Simulation summary

At the B3LYP-D4/C-PCM with 12 explicit outer waters level, the aqueous [Au(NH2OH)(OH)] complex (linear, singlet, ligand bound by 1 amine N, protonated at O on N; ligand, in any protonation state: hydroxylamine) shows a mean length of the Au–N bonds to the ligand's amine donors of 2.049 Å, an average Au–O(hydroxide) bond length of 2.035 Å, a number of hydrogen bonds donated to outer-sphere water molecules of 3 and a number of solute–outer water hydrogen bonds with the solute as acceptor of 3.